Calculated properties

Formula; Space group; Functional; Formation energy per atom [eV/atom]
MoAl₂GaTe₆; C2; r2SCAN+rVV10; -0.36